DFT results

Pb2Cd(PO4)2 in C2/c, No. 15 / r2SCAN+rVV10 / volume: 13.0 Å^3/atom
perovskite lanthanum tungsten nitride / r²SCAN / volumetric mass density: 9.35 g/cm^3 / cohesive energy per atom: 6.47 eV atom⁻¹
cesium beryllium phosphate in P63mc, No. 186 / r²SCAN / volumetric mass density: 4.03 g/cm^3 / decomposition energy (negative if stable): 49 meV/atom / cohesive energy per atom: 5.38 eV atom⁻¹
ThRhGe(101) in Pnma, No. 62 / r²SCAN / specific surface energy: 1.10 J m-2
PtBe in P4/mmm, No. 123 / GGA-PBE / total magnetic moment per atom: 0.00 μ_B/atom
sodalite-type tetracalcium trialuminate / r²SCAN / theoretical Eg: 4.52 eV
Si grown at 1200 °C and doped with B to 10^19.95 cm⁻³ / HSE (25% exact exchange in Si, 33% in Ge) defect energies with mass action / log10 of the hole concentration in cm⁻³: 19.95 / dopant supersaturation: 0.146 eV
ZrSnTe in P4/nmm, No. 129 / r²SCAN / volume: 24.6 Å^3/atom
BaCO3 in Pmmn / r²SCAN / self-trapping energy of the hole polaron: 0.75 eV / hole polaron level above the VBM: 1.97 eV
lithium tetrafluoroaluminate in P21/c, No. 14 / r²SCAN / volume: 9.7 Å^3/atom
Ba3BiAlO3 in P21/m, No. 11 / r²SCAN / theoretical smallest direct band-gap energy Eg,dir: 1.31 eV
BaSrCu4(0001) in P6/mmm, No. 191 / r²SCAN / vacuum work function: 1.92 eV
WTeSe(0001) in P-3m1, No. 164 / HSE06, with the vacuum from r2SCAN+rVV10 / IP (HSE06): 5.20 eV / depth of the HSE06 conduction band minimum below the vacuum level: 4.06 eV
NaZr2Cd2C in P-3m1, No. 164 / r²SCAN / volume: 20.8 Å^3/atom
tin monoxide in I41/a, No. 88 / r²SCAN / volumetric mass density: 5.50 g/cm^3 / decomposition energy (negative if stable): 51 meV/atom / cohesive energy per atom: 4.40 eV atom⁻¹ [expt.: SnO (P4/nmm): cohesive energy 837.1 kJ/mol (enthalpy of atomisation at 298.15 K); SnO (cubic or tetragonal): density 6.446 g/cm³]
ScNiP in P63/mmc, No. 194 / r²SCAN / volumetric mass density: 5.06 g/cm^3 / decomposition energy (negative if stable): 31 meV/atom / cohesive energy per atom: 5.27 eV atom⁻¹ / total DOS at the Fermi energy: 0.47 per eV per atom
B2 AuZn(211) in Pm-3m, No. 221 / r²SCAN / vacuum work function: 4.48 eV
Be3Te2I2 in I-42d, No. 122 / r2SCAN+rVV10 / ΔHf: -0.53 eV atom⁻¹
Y2HfS5 in Pnma, No. 62 / HSE / theoretical smallest direct band-gap energy Eg,dir: 2.05 eV
TlAsTeO6 in P312, No. 149 / r²SCAN / total magnetic moment per atom: 0.00 μ_B/atom
Tl-doped Rh (dilute limit, 770 °C) / our DFT code (LDA) / energy barrier for exchange: 0.737 eV / ν0: 2.43 THz / activation energy Q for solute diffusion: 3.44 eV / base-10 logarithm of the solute diffusivity D in cm²/s: -18.48
LaNb2N4 in C2/m, No. 12 / r²SCAN / volume: 14.4 Å^3/atom
SrUN2 in R-3m, No. 166 / r²SCAN / volumetric mass density: 8.84 g/cm^3 / decomposition energy (negative if stable): 14 meV/atom / cohesive energy per atom: 5.61 eV atom⁻¹ / total DOS at the Fermi energy: 0.54 per eV per atom
Al-doped 4H-SiC (N_Al = 10^20.2 cm⁻³, T_growth = 1600 °C, anion share = 1) / VASP (PBEsol with hybrid band edges) / log10 of the hole concentration in cm⁻³: 17.48 / log10 of the compensating charge density in cm⁻³: 18.45 / dopant supersaturation: 0.443 eV